Q: What does LDA give for InScPt2Ga2 [P-3m1] (remark: doubtful: it includes the strain energy of another functional's geometry)?
A: The enthalpy of formation is -0.7 eV per atom.

Task: estimate the rMS-RPBEl result for V4CrCo3 [P4/mmm] (remark: doubtful: it includes the strain energy of another functional's geometry).
Answer: enthalpy of formation -0.2 eV per atom

Q: What does r2SCAN+D3(BJ) give for monoclinic Sn2SSe3 [Cm, monoclinic] (Cm ordered phase, 46% dissimilar pairs)?
A: The enthalpy of formation is -0.4 eV per atom.

Q: What does r2SCAN give for rhombohedral Ti-Ta-Co compound Ti3TaCo4 [R-3m, rhombohedral] (remark: doubtful: the cells may be in different spin or electronic states, so their differences needn't come from the stated change)?
A: The enthalpy of formation is -0.2 eV per atom.

Task: estimate the optPBE-vdW result for Nb5Se2 [I4/mmm].
Answer: enthalpy of formation -0.4 eV per atom

Task: estimate the r2SCAN result for tetragonal Hf2GeAs3 [P-4m2, tetragonal].
Answer: enthalpy of formation -0.8 eV per atom

Q: What does MACE-MPA-0 (machine-learned potential) give for BaAuCdGe2 [I-4m2]?
A: The enthalpy of formation is -0.4 eV per atom.

Task: estimate the PBEsol result for monoclinic Ga3AlN3As [Pm, monoclinic].
Answer: enthalpy of formation -0.5 eV per atom